Calculated properties

With ωB97X-D3(BJ), we obtain for the transition state of the gas-phase ligand exchange TaF5 + SiH2I2 → TaF4I + SiH2FI (singlet path) a Ta-F distance (breaking bond) of 2.11 Å, a Mayer bond order of the breaking Ta–F bond of 0.42, a Si-I distance (breaking bond) of 2.76 Å, a Mayer bond order of the breaking Si–I bond of 0.60, an incipient Ta–I bond distance of 2.80 Å and a MBO(Ta···I) for the bond being formed of 0.68.
With ωB97X-D3(BJ), we obtain for gaseous TaF⁺ (quartet, cation of: tantalum monofluoride) an interatomic distance d(Ta-F) of 1.780 Å.